1. the reaction CH3OH* → CH3O* + H* on Ru(0001) precovered with 1.3 cod per nm², 1.59 nm² cell, cod: 1,5-cyclooctadiene: harmonic transition-state theory on r²SCAN+rVV10//rev-vdW-DF2 (remark: the same calculation in rev-vdW-DF2 missed its lab check on clean surfaces' barriers; any barrier to entering the layer is left out) log10(sr) at 300 °C, with sr the reactive sticking coefficient without blocking by the layer -1.1
2. reaction Ir(MeCp)(chd)* → Ir(cyclo[CH2CHCHCHCHCH])(MeCp)* + H* on Ir(211) precovered with 7.7 CO per nm², 1.82 nm² cell, chd: 1,3-cyclohexadiene: harmonic transition-state theory on rev-vdW-DF2 (remark: this method missed its lab check on clean surfaces' barriers; any barrier to entering the layer is left out; may be too fast, as any rise to the separated fragments isn't counted) log10(sr) at 300 °C, with sr the reactive sticking coefficient without blocking by the layer 0.0